Simulation summary

| formula | symmetry | functional | remark | result |
|---|---|---|---|---|
| Cd3Hg3Mg4S2Se8 | Pm, monoclinic | DFT (PBEsol) | - | direction-averaged hole mass mh (harmonic mean) 0.180 mₑ; ω_max(Γ) of the simulation cell 313.8 cm-1; median of the energy distribution of optical transitions 4.552 eV; mixing energy relative to Mg2Cd3SSe4 and Mg2Hg3SSe4 in the R3m structure 1.499 meV/atom |
| ilmenite-type CuO3V | R-3, rhombohedral | DFT (r2SCAN) | doubtful | direction-averaged hole mass mh (harmonic mean) 2.832 mₑ |
| Re2SSeTe2 | P-1, triclinic | r2SCAN+D3(BJ) | - | direction-averaged hole mass mh (harmonic mean) 0.581 mₑ |
| SbSeO | C2 | DFT (PBEsol) | - | direction-averaged hole mass mh (harmonic mean) 0.630 mₑ |
| Cl2FRb | P4/mmm, tetragonal | DFT (r2SCAN) | doubtful | direction-averaged hole mass mh (harmonic mean) 2.368 mₑ |
| Br6CdSbTl | P312, trigonal | r2SCAN+rVV10 | - | direction-averaged hole mass mh (harmonic mean) 1.943 mₑ |
| AsInS3 | Immm, orthorhombic | DFT (r2SCAN) | - | direction-averaged hole mass mh (harmonic mean) 0.785 mₑ |
| AgCdLiS2Se2Si | P1, triclinic | DFT (r2SCAN) | doubtful | direction-averaged hole mass mh (harmonic mean) 1.041 mₑ |
| SSe3SnZr | Pm, monoclinic | MS0 | - | direction-averaged hole mass mh (harmonic mean) 0.417 mₑ |
| H6HfK2 | P-62m, hexagonal | rSCAN | - | direction-averaged hole mass mh (harmonic mean) 2.465 mₑ |
| Cd3MgZn2Se5Te | Cm | DFT (PBEsol) | - | direction-averaged hole mass mh (harmonic mean) 0.216 mₑ; mixing energy relative to Cd3Zn3Se5Te and Cd3Mg3Se5Te in the Cm structure -8.318 meV/atom |
| PbSSeSn | R3m, rhombohedral | DFT (r2SCAN) | - | direction-averaged hole mass mh (harmonic mean) 0.150 mₑ |